Calculated properties

Task: estimate the PBEsol on r2SCAN geometries result for W on Co's site in CoSi2 (Fm-3m) (remark: not checked against measurements).
Answer: solution energy (against bulk W and bulk Co) 3.48 eV

Q: What does r2SCAN+rVV10 give for the reaction C3H8(g) → CH(CH3)2* + H* (dissociative adsorption) at two neighbouring atoms of a step's edge (bare Si and bare Si) on stepped (0001̄) surface of 4H-SiC (bilayer step height), all other surface sites capped by H (2.62 nm² cell)?
A: The length of the new C-Si bond in the product is 1.95 Å and the length of the new H-Si bond in the product is 1.50 Å.

Task: estimate the HSE06 on r2SCAN+rVV10 geometries result for zinc blende AlN with Er on 41.7% of the cation sites (stress-free, one quasi-random Al28Er20N48 cell) (remark: not checked against measurements).
Answer: energy relative to the wurtzite phase 104.3 meV per formula unit

Task: estimate the a collision-limit estimate on CCSD(T)//PBE0-D3(BJ) result for the gas-phase reaction CoBr3 → CoBr2 + Br (remark: not checked against measurements; a large T1 diagnostic).
Answer: log10 of an upper bound on the high-pressure rate constant in s⁻¹ (200 °C) 0.3, log10 of an upper bound on the high-pressure rate constant in s⁻¹ (300 °C) 3.0 and log10 of an upper bound on the high-pressure rate constant in s⁻¹ (400 °C) 4.9